First-principles data

* amorphous In-Zn oxide (In:Zn = 1:3), Zn atom (bonded to 4 O; 3.87 Å from the defect) at an O vacancy (charge 0; the missing O was bonded to 2 In and 1 Zn; nearest metals In at 2.0 Å, In at 2.1 Å, Zn at 2.6 Å, Zn at 2.8 Å and Zn at 3.4 Å): r²SCAN (remark: such values missed their lab check; a learned potential made the glass; it may ionize in a larger cell) quadrupole coupling C_Q of ⁶⁷Zn -37.1 MHz, field-gradient asymmetry η 0.63
* α-cristobalite SiO2(101) with 4.9 single silanols per nm², band of the O-H stretch of hydrogen-bonded OH bonded to Hf and Si (one mode per cell) at the reacting site before the step O-HfBr3* + NH3 → O-HfBr2(NH2)* + HBr (earlier: HfBr4 binds at O-H and loses Br as HBr), 1.6 nm² cell: rev-vdW-DF2 mean length of the stretching bonds 0.991 Å
* ordered Hf0.5Zr0.5O2 (space group Pc), W–La complex (W_Hf–La_Hf), polar orthorhombic phase, Hf and Zr in alternate (001) planes, charge -1, spin 1, about C1 symmetry, nucleus: Zr with 7 O at 2.01 to 2.34 Å, 3.44 Å from the atom with the most spin: HSE net spin on the atom (in its Voronoi cell) 0.013 electrons, net s spin on the atom (in its PAW sphere) 0.003 electrons, net d spin on the atom (in its PAW sphere) 0.010 electrons
* Pca2_1 HfO2 (111) slab in vacuum (6 cation layers), polar axis c, with 1 × (OH⁻ added on the positive face and H⁺ added on the negative face), doped with 1 Si for Hf per 45 Å² cell, dopants in the outermost cation layer at the polarization's positive face: r2SCAN+rVV10 (remark: not checked against measurements) mean change on doping in the bond vectors of cation layer 1 (counted from the polarization's positive face) 0.72 Å, mean change on doping in the bond vectors of cation layer 2 (counted from the polarization's positive face) 0.19 Å, mean change on doping in the bond vectors of cation layer 3 (counted from the polarization's positive face) 0.05 Å, mean change on doping in the bond vectors of cation layer 4 (counted from the polarization's positive face) 0.02 Å, mean change on doping in the bond vectors of cation layer 5 (counted from the polarization's positive face) 0.00 Å, mean change on doping in the bond vectors of cation layer 6 (counted from the polarization's positive face) 0.00 Å